Calculated properties

When rhombohedral B5PAs3Sb [R3m, #160] is calculated with LDA, the calculated electronic band gap is 0.6 eV. We ran r²SCAN on CaMg3Te4 [P-43m] and found that its lattice thermal conductivity (κxx + κyy + κzz)/3 at 300 K is 4.706 W/mK and its lattice thermal conductivity (κxx + κyy + κzz)/3 at 300 K with one isotope per element is 4.832 W/mK. We ran evGW0@r2SCAN on rhombohedral In3Al2As5 [R3m, #160] and found that its calculated electronic band gap is 1.1 eV. We ran MGGAC on Zr2VMo3N6 [P312] and found that its density of states within about 0.4 eV of the Fermi energy is 0.351 states/eV per atom. We ran PET-OMat-S (machine-learned potential) on tetragonal Ru3HgSiGe [I4/mmm, #139] and found that its volume per atom is 15 Å^3/atom. We ran MACE-MPA-0 (machine-learned potential) on Ti4IrPt [P4/mmm] and found that its second-order elastic constant C44 is 101.8 GPa, its isotropic Poisson ratio (VRH) is 0.330, its aggregate compressional wave velocity VP is 5.423 km/s, its isotropic aggregate VS is 2.730 km/s and its ΘD (elastic) is 364.4 K. When monoclinic Zn2CdAl3Bi3Te3 [Cm, #8] is calculated with HSE06, the E_form is -0.3 eV atom⁻¹. When orthorhombic Ga6NP5 [Pmm2, #25] is calculated with r2SCAN+D3(BJ)-ATM, the volume per atom is 18 Å^3/atom. We ran r²SCAN on orthorhombic indium(I) sulfide (In2S) [Cmcm, #63] (-3% biaxial strain in the (001) plane) and found that its volume per atom is 23 Å^3/atom. We ran r²SCAN on orthorhombic Ca2ZnO3 [Pnma, #62] and found that its volume per atom is 13 Å^3/atom. We ran MS-B86bl on NiPdAu2Sn8 [I4/mmm] and found that its E_form is -0.3 eV atom⁻¹. We ran r²SCAN on rhombohedral CdHg2Be2Te5 [R3m, #160] and found that its E_form is -0.3 eV atom⁻¹. We ran r²SCAN on Rb2PdAsP [P21/m] (remark: doubtful) and found that its static dielectric constant ε0 is 11. When CuGaAl [F-43m] is calculated with MACE-MPA-0 (machine-learned potential), the Voigt–Reuss–Hill shear modulus is 36.03 GPa, the isotropic Young's modulus in the Voigt–Reuss–Hill (VRH) scheme is 94.87 GPa, the second-order elastic constant C11 is 123.8 GPa, the second-order elastic constant C12 is 67.35 GPa, the second-order elastic constant C44 is 42.40 GPa and the isotropic Poisson ratio (VRH) is 0.317. When Hf2CN4 [P-3m1] is calculated with PBEsol (remark: without LO-TO splitting), the highest-frequency Γ mode without LO–TO splitting is 2122 1/cm. When tetragonal IrRh3 [I4/mmm, #139] is calculated with r2SCAN+rVV10, the E_form is 0.0 eV atom⁻¹. When rhombohedral MnRu2Ga [R-3m, #166] is calculated with CHGNet 0.3.0 (machine-learned potential), the volume per atom is 14 Å^3/atom. When trigonal InGa2P3 [P3m1, #156] (+1.6% biaxial strain in the (0001) plane) is calculated with PBEsol, the total energy per atom referenced to zero strain is 5.156 meV per atom and the mean biaxial stress (tension positive) is 2.517 GPa. When tetragonal BaPdSi3 [I4mm, #107] is calculated with LDA, the calculated electronic band gap is 0.0 eV. When monoclinic PdPtS4 [P2/m, #10] is calculated with r2SCAN+rVV10 (remark: doubtful: it includes the strain energy of another functional's geometry), the PdS2–PtS2 mixing energy (P-3m1 endmembers as reference) is 1.318 meV per atom. We ran AM05 on In3GaAl2N6 [P3m1] (+2.4% biaxial strain in the (0001) plane) and found that its total energy per atom referenced to zero strain is 13.38 meV per atom and its mean biaxial stress (tension positive) is 6.729 GPa. We ran vdW-DF-C09 on hexagonal YPtAl [P-62m, #189] and found that its volume per atom is 19 Å^3/atom. When rhombohedral CdIn2SnO6 [R3, #146] is calculated with r2SCAN+D3(BJ), the me* is 0.20 m₀. We ran PBEsol on monoclinic Rb3LaBr6 [C2/m, #12] and found that its volume per atom is 42 Å^3/atom.